Compound	Case	Method	Remark	A_iso(¹⁷⁷Hf) [MHz]	¹⁷⁷Hf anisotropic hyperfine parameter b (A∥ = a + 2b) [MHz]
baddeleyite-type hafnium(IV) oxide	Fe(Hf), charge 0, spin 2, about C1 symmetry, nucleus: Hf with 7 O at 2.04 to 2.23 Å, 3.13 Å from the atom with the most spin	PBEsol on HSE06 geometries	hardly checked against measurements for such a metal; the ground state is unsure; the isotropic part lacks core polarization	5.20	0.62